compound	symmetry	case	theory	remark	result
HfZrO4	Pc	Cu on Hf's site, polar orthorhombic phase, Hf and Zr in alternate (001) planes, charge +1, spin 2, about C1 symmetry, nucleus: Zr with 7 O at 2.04 to 2.30 Å, 3.62 Å from the atom with the most spin	r²SCAN on HSE06 geometries	this charge is never the stable one; a lower, rearranged state exists	N↑ − N↓ in the atom's Voronoi cell 0.004 electrons
InGaZnO4	P2/m	Ag at the Ga position, Ga and Zn ordered in rows, charge -1, spin 1/2, about Cs symmetry, nucleus: Ag with 5 O at 2.09 to 2.23 Å, part of the defect and with the most spin	hybrid DFT (HSE06)	-	N↑ − N↓ in the atom's Voronoi cell 0.500 electrons; N_s↑ − N_s↓ in the atom's PAW sphere -0.003 electrons; net p-electron spin within the atom's projector augmented-wave sphere -0.005 electrons; d contribution to the site's PAW-sphere spin magnetisation 0.515 electrons
HfO2	Pca21	interstitial H next to interstitial O, charge 0, spin 1/2, about C1 symmetry, nucleus: Hf with 8 O at 2.09 to 2.58 Å, 2.12 Å from the atom with the most spin	r²SCAN on HSE06 geometries	this charge is never the stable one; the electron may be partly the host's own	N↑ − N↓ in the atom's Voronoi cell -0.001 electrons
4H-SiC	P63mc	pair made of the Si vacancy and interstitial F, 4H polytype, charge 0, spin 3/2, on the hexagonal site of Si, about Cs symmetry, nucleus: C with 3 Si at 1.83 to 1.84 Å, with the most spin, mean of 3 alike	r²SCAN on HSE06 geometries	a state with opposed spins is lower; not HSE06's ground state	N↑ − N↓ in the atom's Voronoi cell 0.737 electrons
α-quartz SiO2	P3221	vacancy of Si next to interstitial H, charge +1, spin 1, about C1 symmetry, nucleus: Si with 4 O at 1.57 to 1.80 Å, part of the defect, 3.48 Å from the atom with the most spin	DD-PBE0 on HSE06 geometries	-	N↑ − N↓ in the atom's Voronoi cell 0.000 electrons
diamond cubic Si	Fd-3m	Ni at a substitutional site, charge -2, spin 1, about C3v symmetry, nucleus: Ni with 4 Si at 2.25 to 2.26 Å, part of the defect and with the most spin	r²SCAN on HSE06 geometries	-	N↑ − N↓ in the atom's Voronoi cell 0.850 electrons
β-Si3N4	P63/m	C on N's site next to Ge on Si's site, charge 0, spin 1/2, on the N site with 3 Si at a mean 1.73 Å, about Cs symmetry, nucleus: Si with 4 N at 1.72 to 1.75 Å, 3.45 Å from the atom with the most spin, mean of 2 alike	r²SCAN on HSE06 geometries	-	N↑ − N↓ in the atom's Voronoi cell 0.000 electrons
wurtzite GaN	P63mc	Cu on Ga's site, charge +1, spin 3/2, about C3v symmetry, nucleus: Cu with 4 N at 1.96 Å, part of the defect and with the most spin	hybrid DFT (HSE06)	-	N↑ − N↓ in the atom's Voronoi cell 0.846 electrons; N_s↑ − N_s↓ in the atom's PAW sphere -0.020 electrons; net p-electron spin within the atom's projector augmented-wave sphere 0.056 electrons; d contribution to the site's PAW-sphere spin magnetisation 0.773 electrons
zinc-blende SiGe	F-43m	interstitial Cu, an ordered alloy, charge 0, spin 1/2, about Td symmetry, nucleus: Ge with 4 Si at 2.40 to 2.41 Å, 4.86 Å from the atom with the most spin, mean of 4 alike	PBEsol on HSE06 geometries	probably depends on the cell's size	N↑ − N↓ in the atom's Voronoi cell 0.021 electrons
Si2N2O	Cmc21	N vacancy, charge 0, spin 1/2, about C1 symmetry, nucleus: Si with 1 O at 1.62 Å and 2 N at 1.72 to 1.74 Å, with the most spin	hybrid DFT (HSE06)	a lower, rearranged state exists; the state is in doubt	N↑ − N↓ in the atom's Voronoi cell 0.399 electrons; N_s↑ − N_s↓ in the atom's PAW sphere 0.073 electrons; net p-electron spin within the atom's projector augmented-wave sphere 0.127 electrons; d contribution to the site's PAW-sphere spin magnetisation 0.014 electrons
zinc-blende InP	F-43m	vacancy of In next to a vacancy of P, charge -1, spin 1/2, about C3v symmetry, nucleus: In with 3 P at 2.53 to 2.54 Å, with the most spin, mean of 3 alike	r²SCAN on HSE06 geometries	this charge is never the stable one	N↑ − N↓ in the atom's Voronoi cell 0.199 electrons
cubic diamond (C)	-	Cu at a substitutional site, charge +1, spin 1, about C3v symmetry, nucleus: C with 3 C at 1.50 Å and 1 Cu at 1.82 Å, 1.82 Å from the atom with the most spin	r²SCAN on HSE06 geometries	-	N↑ − N↓ in the atom's Voronoi cell -0.014 electrons
bixbyite Y2O3	-	oxygen divacancy, charge +1, spin 1/2, about C2 symmetry, nucleus: Y with 4 O at 2.23 to 2.24 Å, with the most spin	PBEsol on HSE06 geometries	-	N↑ − N↓ in the atom's Voronoi cell 0.197 electrons
zinc-blende GaAs	F-43m	vacancy of As next to interstitial H, charge -1, spin 1/2, about C1 symmetry, nucleus: Ga with 4 As at 2.45 to 2.46 Å, 4.13 Å from the atom with the most spin	r²SCAN on HSE06 geometries	this charge is never the stable one	N↑ − N↓ in the atom's Voronoi cell 0.028 electrons
rutile SnO2	-	Ga at the Sn position, charge 0, spin 1/2, about C2v symmetry, nucleus: Sn with 6 O at 2.05 to 2.08 Å, 4.19 Å from the atom with the most spin, mean of 4 alike	DD-PBE0 on HSE06 geometries	-	N↑ − N↓ in the atom's Voronoi cell 0.000 electrons
rock-salt MgO	-	pair made of interstitial H and interstitial H, charge -1, spin 1/2, about D2h symmetry, nucleus: Mg with 2 H at 1.76 Å and 4 O at 2.03 to 2.14 Å, 1.76 Å from the atom with the most spin, mean of 2 alike	DD-PBE0 on HSE06 geometries	this charge is never the stable one	N↑ − N↓ in the atom's Voronoi cell 0.006 electrons